Calculated properties

a free-standing (011) film of 8 cation layers cut from polar orthorhombic (Pca21) Hf0.5Zr0.5O2, polar axis c, Hf and Zr in alternate planes, with 3 H2O taken up on each face and 1 × (H⁺ taken off on the positive face and H⁺ added on the negative face) per 37 Å² cell; LDA on r2SCAN+rVV10 geometries (remark: not checked against measurements; some molecules are loosely bound and turn easily; sensitive to the arrangement of H); E_vac(P+ face) − E_vac(P− face) -0.71 eV